DFT results

DFT-r2SCAN run on Zn2SnO4 (P4122) with Mo/(Mo+Sn) = 6.25% (7.7×10²⁰ cm⁻³), regularly spaced neutral dopants, constrained to the pristine r2SCAN cell, no SO coupling (remark: not checked against measurements) finished: mean energy of the majority-spin Mo d level in the conduction band (above the valence band edge) = 2.71 eV, bottom of the majority-spin Mo d level in the conduction band (above the valence band edge) = 2.61 eV, top of the majority-spin Mo d level in the conduction band (above the valence band edge) = 2.75 eV, filling of the majority-spin Mo d level in the conduction band = 0.0 %, share on Mo of the majority-spin Mo d level in the conduction band = 71 %
DFT-r2SCAN run on α-Ga2O3 (R-3c) with Mo/(Mo+Ga) = 3.12% (1.3×10²¹ cm⁻³), regularly spaced neutral dopants, constrained to the pristine r2SCAN cell, no SO coupling (remark: not checked against measurements) finished: mean energy of the majority-spin Mo d level in the conduction band (above the valence band edge) = 6.89 eV, bottom of the majority-spin Mo d level in the conduction band (above the valence band edge) = 6.69 eV, top of the majority-spin Mo d level in the conduction band (above the valence band edge) = 6.99 eV, filling of the majority-spin Mo d level in the conduction band = 0.0 %, share on Mo of the majority-spin Mo d level in the conduction band = 35 %